At the r²SCAN level, an ordered alloy with B on 1 of 2 Al sites in AlN (P63mc) (wurtzite structure, neutral AlBN2 cell of symmetry P3m1, B fills whole (0001) planes, in tension along [0001], other stresses relaxed) shows a true tensile stress at 1% strain of 6.19 GPa, a true tensile stress at 2.5% strain of 15.2 GPa, a true tensile stress at 5% strain of 29.3 GPa, a true tensile stress at 7.5% strain of 41.2 GPa, a true tensile stress at 10% strain of 50.4 GPa and a true tensile stress at 12.5% strain of 56.0 GPa.
According to GGA-PBEsol, ordered Ga-for-Si substitution (1 per 16 Si sites) in Si (Fd-3m) (charge-neutral Si15Ga cell with F-43m symmetry, under [111] uniaxial tensile stress, remaining stresses zero) has a true tensile stress at 1% strain of 1.22 GPa, a true tensile stress at 2.5% strain of 3.18 GPa, a true tensile stress at 5% strain of 6.67 GPa, a true tensile stress at 7.5% strain of 10.2 GPa, a true tensile stress at 10% strain of 13.6 GPa and a true tensile stress at 12.5% strain of 16.3 GPa.